* B0.7Y0.3O1.5/4H-SiC stack: r2SCAN with hybrid band edges (remark: a learned potential made the glass; this method failed a lab check: barrier for electrons) conduction band step from the semiconductor to the insulator 1.94 eV
* Pnma Sb2Se3(100) on P63/m Si3N4(10-10): r2SCAN+rVV10 with HSE06 band edges valence band step from the substrate to the film 0.879 eV, conduction band step from the substrate to the film -3.57 eV